{"compound": "CH3CHCHC(CH3)O on Al-terminated Ni2Al3(10-11)", "method": "rev-vdW-DF2", "ΔE_ZPE,ads [eV]": 0.02, "Bader charge on the adsorbate (net) [e]": -1.59, "ΔWF on adsorption, 1.21 nm² per adsorbate [eV]": -0.19, "harmonic ν_max of the adsorbate [cm⁻¹]": 3029}
{"compound": "CH3Cl adsorbed on Rh(100)", "method": "rev-vdW-DF2", "ΔE_ZPE,ads [eV]": 0.02, "Bader charge on the adsorbate (net) [e]": 0.07, "ΔWF on adsorption, 1.16 nm² per adsorbate [eV]": -0.70, "harmonic ν_max of the adsorbate [cm⁻¹]": 3079}
{"compound": "Si(CH3)3(OH) on W(110)", "method": "rev-vdW-DF2", "ΔE_ZPE,ads [eV]": 0.01, "Bader charge on the adsorbate (net) [e]": -0.03, "ΔWF on adsorption, 1.14 nm² per adsorbate [eV]": -1.04, "harmonic ν_max of the adsorbate [cm⁻¹]": 3478}